4H-SiC(0001), with one H on each top Si atom, reaction Ru(tmm)(CO)3 → Ru(tmm)(CO)2* + CO (Ru(tmm)(CO)3 = tricarbonyl(trimethylenemethane)ruthenium), 0.98 nm² cell; ωB97M-V//r2SCAN+rVV10 (remark: r2SCAN+rVV10 missed its lab check on barriers; on the hexagonally stacked one of this polytype's two terraces); activation barrier from the adsorbed state: 2.08 eV; ETS relative to the separated reactants: 1.66 eV
bare TiN(100), reaction [C2H5O]* + Ru(chd)(CO)3 → [C2H5O]Ru(chd)(CO)2* + CO (Ru(chd)(CO)3 = tricarbonyl(1,3-cyclohexadiene)ruthenium) at a full inhibitor layer of ethanol (bound by EtOH → C2H5O* + ½ H2; 6.7 per nm²), 1.78 nm² cell; r2SCAN+rVV10 (remark: not checked against measurements; from a constrained structure, not a true saddle; its electronic state is in doubt); activation barrier from the adsorbed state: 5.63 eV
amorphous SiO₂ with 4.1 OH per 100 Å² of surface, reaction C6H6O3P* + H* → C6H6 + HO3P* at a full inhibitor layer of phenylphosphonic acid (bound by PhPO3H2 + OH* → PC6H6O3* + H2O; 3.4 per nm²), 1.45 nm² cell; rev-vdW-DF2//r2SCAN+rVV10 (remark: r2SCAN+rVV10 missed its lab check on layers' densities and losses; one patch of a glass that a learned potential made; other bonds change too; the slab has a lower form); kinetic barrier: 3.03 eV; maximum barrier from a local minimum on the reaction path: 3.09 eV; reaction energy to the adsorbed products: 0.12 eV; reaction energy to the separated products: 0.52 eV; desorption energy of the gaseous by-product: 0.41 eV
bare platinum(111), reaction Ru(acac)2(CO)2 → Ru(acac)2(CO)* + CO* (Ru(acac)2(CO)2 = bis(acetylacetonato)dicarbonylruthenium), 1.67 nm² cell; rev-vdW-DF2//r2SCAN+rVV10 (remark: r2SCAN+rVV10 missed its lab check on barriers; the adsorbed molecule has a nearly broken bond); activation barrier from the adsorbed state: 0.84 eV
disordered RuO₂ layer on Ru(0001), with 3.8 OH per nm² (a model of ruthenium's native oxide), reaction O-H* + MoO2Br2 → O-MoO2Br* + HBr, 1.57 nm² cell; r2SCAN+rVV10 (remark: this method missed its lab check on barriers; includes a change of the surface's moments; one patch of a glass that a learned potential made; the adsorbed molecule has a nearly broken bond); activation barrier from the adsorbed state: 1.24 eV
bare ruthenium(10-10), reaction MoOCl4 → MoOCl3* + Cl*, 0.92 nm² cell; r2SCAN+rVV10 (remark: this method missed its lab check on barriers; a bond of the adsorbed molecule is much longer than in the gas; other bonds change too; r2SCAN+rVV10's magnetism here may be an artefact); activation barrier from the adsorbed state: 0.18 eV
Si(110), with one H on each top Si atom, reaction Si-H* + GeCl4 → Si-Cl* + GeHCl3, 1.25 nm² cell; HSE06-D3(BJ)//r2SCAN+rVV10 (remark: r2SCAN+rVV10 missed its lab check on barriers); activation barrier from the adsorbed state: 1.75 eV; ETS relative to the separated reactants: 1.32 eV
bare β-Mo2N(001), reaction Hf(NMe2)4 → Hf(NMe2)3* + NMe2* (Hf(NMe2)4 = tetrakis(dimethylamido)hafnium), 1.44 nm² cell; rev-vdW-DF2//r2SCAN+rVV10 (remark: r2SCAN+rVV10 missed its lab check on barriers; its electronic state is in doubt; r2SCAN+rVV10's magnetism here may be an artefact; the saddle may be that of another motion; the slab has a lower form); activation barrier from the adsorbed state: 0.69 eV; ETS relative to the separated reactants: -2.82 eV